[HSE06@PBE] Bi4S3Te3, sheet: calculated minimum direct band gap = 1.160 eV
[PBEsol] tetragonal NbWC2 (P4/mmm, no. 123): electronic density of states near the Fermi level (within about 0.2 eV) = 0.402 states/eV per atom, mean Fermi speed = 8.158 10⁵ m/s, VRH shear modulus G = 205.7 GPa, E_VRH = 517.5 GPa, C11 = 599.0 GPa, C12 = 312.3 GPa
[LDA] tetragonal NiCo2 (P4/nmm, no. 129): electronic density of states near the Fermi level (within about 0.2 eV) = 1.115 states/eV per atom, electron spin polarization in an energy window around EF = -61.58 %, highest spin magnetic moment among all atomic sites = 1.557 μ_B
[PBE0@PBE] W3MoSe12 (P4): calculated band gap = 1.3 eV
[r2SCAN] Ba2TiVO6 (P4/mmm), +2% uniaxial strain along [001]: electronic density of states near the Fermi level (within about 0.2 eV) = 0.170 states/eV per atom, electron spin polarization in an energy window around EF = 99.97 %, highest spin magnetic moment among all atomic sites = 1.045 μ_B, strain-induced change in total energy = 2.976 meV/atom, σ_uniaxial (tensile > 0) = 3.964 GPa
[LDA] h-BN (P63/mmc), -0.75% biaxial strain in the (0001) plane: strain-induced change in total energy = 3.654 meV/atom, average in-plane stress (σxx + σyy)/2 (tensile > 0) = -8.830 GPa
[PET-OMat-S (machine-learned potential)] FePtPdNi (Pmmm), +2% uniaxial strain along [001], other dimensions held: strain-induced change in total energy = 4.151 meV/atom, σ_uniaxial (tensile > 0) = 4.827 GPa
[rigid-ion Morse (force field)] monoclinic ZnMg6O7 (C2/m, no. 12), +1% biaxial strain parallel to (100): strain-induced change in total energy = 2.029 meV/atom, average in-plane stress (σxx + σyy)/2 (tensile > 0) = 3.367 GPa
[MACE-MPA-0 (machine-learned potential)] monoclinic Al2Ga2N2AsP (P2, no. 3), +0.5% biaxial strain parallel to (001) (remark: doubtful: it relaxed to a cell whose proportions differ from the given one's by over 8%): average volume per atom = 16 Å³/atom
[AM05] gamma-Si3N4 (Fd-3m, no. 227), shear strain of +3.6% between the [001] and [110] directions: strain-induced change in total energy = 11.28 meV/atom, shearing stress (τ) = 12.02 GPa
[PBEsol] InMnF4 (P-43m): net magnetization = 0.0 μB per atom
[MS2] CsCl-type AlPd: average volume per atom = 14 Å³/atom
[r2SCAN] cubic Ga3Y (Pm-3m, no. 221): crystal density = 6.464 g/cm³, mean NN distance = 3.003 angstrom, lattice parameter along the a axis = 4.246 angstrom, ⟨dNN⟩ (Ga site, 12-fold coordination) = 3.003 angstrom
[PBEsol] monoclinic In2PAs (Cm, no. 8): average volume per atom = 27 Å³/atom
[PBE] SnZrTi2O8 (P-4m2) (remark: doubtful: it includes the strain energy of another functional's geometry): heat of formation = -2.6 eV per atom
[PET-OMat-S (machine-learned potential)] tetragonal TiZrPb2O6 (I4mm, no. 107), -1.5% biaxial strain parallel to (001): strain-induced change in total energy = 1.199 meV/atom, average in-plane stress (σxx + σyy)/2 (tensile > 0) = -0.578 GPa
[PBEsol] tetragonal CuRuTa2 (P4mm, no. 99): frequency of the lowest Γ-point optical mode (negative values denote imaginary frequencies) = 136.0 cm⁻¹
[PBEsol] rhombohedral SnCdP2 (R3m, no. 160), [1-100] axis strained uniaxially by -0.8%: average volume per atom = 25 Å³/atom
[PBEsol] orthorhombic GeSiO4 (Cmmm, no. 65), lattice fixed to that of SnSiO4 (remark: doubtful): mean high-frequency relative permittivity = 4.673
[PBE0] orthorhombic In6P2AsSb3 (Pmm2, no. 25): calculated band gap = 1.1 eV
[PBEsol] monoclinic VTaO5 (P21/m, no. 11): CBM effective mass = 3.00 m0
[PBEsol] CsCl-type ZrNi: electronic density of states near the Fermi level (within about 0.2 eV) = 1.122 states/eV per atom, mean Fermi speed = 4.443 10⁵ m/s
[PBEsol] orthorhombic ZnMgSeTe (Pmm2, no. 25), +1% biaxial strain parallel to (001): calculated band gap = 1.2 eV
[PBE] InBCO, two-dimensional (2D) nanosheet: frequency of the lowest Γ-point optical mode (negative values denote imaginary frequencies) = 84.71 cm⁻¹